Simulation summary

rocksalt ScN, neutral nitrogen-site vacancy, 54-atom supercell by PBEsol => density of states within about 0.4 eV of the Fermi energy 0.117 states/eV per atom
B2 HfCo (Pm-3m), (110) surface, 8.9 Å film by PW91 (remark: doubtful) => electron spin polarization in an energy window around E_F 11.15 %
ZrSi2 (Cmcm), neutral Si vacancy (next to 4 Si and 4 Zr), 30-atom cell, Si-rich by PET-OMAD-S (machine-learned potential) => formation energy 2.0 eV
Fe₃PtPd₂ (P4/mmm, tetragonal) by PBEsol => density of states within about 0.2 eV of the Fermi energy 0.678 states/eV per atom, electron spin polarization in an energy window around E_F -55.92 %, largest atomic spin magnetic moment 3.047 Bohr magnetons
Sc₅AlN₆(1 0 0) slab (C2/m, monoclinic), film thickness 20.1 Å by PET-OMAD-S (machine-learned potential) => γ_surf 1.2 J/m²
CoNi₂RuSi₈ (P4/mmm, tetragonal) by GFN1-xTB (tight binding) => polycrystalline shear modulus in the Voigt-Reuss-Hill approximation 16.25 GPa, polycrystalline Young's modulus (Hill) 46.63 GPa, highest Gamma-point phonon wavenumber of the calculated cell 370.9 cm⁻¹, mixing enthalpy with respect to Pm3̄m Ni₃RuSi₈ and Pm3̄m Co₃RuSi₈ -12.69 meV per atom, isotropic Poisson ratio (VRH) 0.435
Y₄AgHg₂In(112̄0) slab (R3̄m, rhombohedral), film thickness 12.9 Å by r²SCAN => γ_surf 1.0 J/m²
Na2Te (Fm-3m), (110) surface, 10.2 Å film by LDA => γ_surf 0.4 J/m²
ordered Mg₀.₂₅Cd₀.₇₅S₀.₅Se₀.₅(0 1 0) slab (Cm, monoclinic), film thickness 10.5 Å by PBEsol => EA 4.2 eV
hexagonal ZnSe(101̄0) slab, film thickness 13.8 Å by HSEsol => calculated direct band gap 2.677 eV; vs expt.: bulk ZnSe (wurtzite, P63mc): band gap 2.8 eV (0 K, direct)
YAlGe(0 1 0) slab (Cmcm, orthorhombic), film thickness 10.3 Å by PET-OMat-S (machine-learned potential) => γ_surf 1.2 J/m²
orthorhombic PtSi(0 0 1) slab, film thickness 6.0 Å by PET-OMat-S (machine-learned potential) => γ_surf 1.2 J/m²
L12 Ni₃Fe(1 1 1) slab, film thickness 10.2 Å by LDA => magnetization M 1.2 μ_B/atom
Ga₂AlN₃ (Imm2, orthorhombic) by r²SCAN => unit cell dimension a 3.151 Å, unit cell dimension b 9.452 Å, unit cell dimension c 4.451 Å
LaOs2Si2 (I4/mmm), (100) surface, 6.3 Å film by PBEsol => work function 4.2 eV
AlInO₃(101̄0) slab (P6₃/mmc, hexagonal), film thickness 11.4 Å by HSE06@PBE => calculated direct band gap 3.031 eV
MgSb₂O₆(1 0 0) slab (P4₂/mnm, tetragonal), film thickness 7.1 Å by r²SCAN => γ_surf 1.5 J/m²
CeHfO4 (P4/mmm) by HSE03 => calculated band gap E_g 3.2 eV
In2AlGaS6 (R3) by MACE-MPA-0 (machine-learned potential) => polycrystalline shear modulus in the Voigt-Reuss-Hill approximation 16.92 GPa, polycrystalline Young's modulus (Hill) 47.04 GPa, highest Gamma-point phonon wavenumber of the calculated cell 327.8 cm⁻¹, mixing enthalpy with respect to R3c InGaS₃ and R3c InAlS₃ 1.201 meV per atom, isotropic Poisson ratio (VRH) 0.390, longitudinal wave velocity of the polycrystalline aggregate 4.710 km/s
B27 TiSi by LDA => calculated band gap E_g 0.0 eV; vs expt.: band gap 0 eV (metallic, no gap)
ordered In₀.₈Al₀.₂P (Cm, monoclinic), ruthenium-on-indium substitution (site 4 of 4), site fraction 1/12 by BLYP (remark: doubtful) => total spin magnetic moment of the cell 0.964 Bohr magnetons, largest atomic spin magnetic moment 0.446 Bohr magnetons
NaNCO(112̄0) slab (R3m, rhombohedral), film thickness 8.6 Å by PBEsol => VBM depth below vacuum 6.1 eV
Cd₃Hg₃Se₅Te (P3m1, trigonal), neutral selenium-site vacancy (site 3 of 5), 36-atom cell, chemical potentials of the pure elements by SevenNet-0+D3(BJ) (machine-learned potential) => formation energy 1.8 eV
TiNbO4 (Cmmm), (100) surface, 6.6 Å film by PBEsol => γ_surf 0.6 J/m²
ordered Ba₀.₅Sr₀.₅FI (Imma, orthorhombic) by LDA (VWN) => average electron effective mass 0.33 m0
orthorhombic CaF₂(0 0 1) slab, film thickness 7.0 Å by PBEsol => VBM depth below vacuum 8.1 eV; vs expt.: CaF2 (Fm-3m): ionisation energy 11.96 eV (printed as work function, Fermi energy plus half the gap)
ordered CdS₀.₂₅Se₀.₅Te₀.₂₅ (Pm, monoclinic), neutral cadmium-site vacancy (site 3 of 4), 32-atom supercell by PBE0 (remark: doubtful) => total spin magnetic moment of the cell 0.005 Bohr magnetons
CdBeSeTe (P3m1, trigonal), bismuth-on-selenium substitution, site fraction 1/9 by PBEsol+D3(BJ) (remark: doubtful: the moment doesn't fit the electron count, so bands are partly filled on this k-mesh) => calculated maximum bandgap in the neighbourhood of the Fermi energy 0.580 eV, calculated HOMO-LUMO energy gap ΔE_HL 0.000 eV
InGaAlN₃(0 0 1) slab (P2₁, monoclinic), film thickness 9.8 Å by PBEsol => EA 4.5 eV
GaBP₂(112̄0) slab (R3m, rhombohedral), film thickness 7.0 Å by LDA => calculated direct band gap 0.994 eV
NaCl-type CdS(0 0 1) slab, film thickness 16.2 Å by LDA (remark: doubtful) => work function 5.3 eV; vs expt.: CdS (wurtzite, P63mc): work function 4.4 eV (n-type)
ordered Al₀.₂₅In₀.₂₅Ga₀.₅As (Pm, monoclinic) by PBE => mixing enthalpy with respect to P3m1 InGaAs₂ and P3m1 AlGaAs₂ 0.669 meV per atom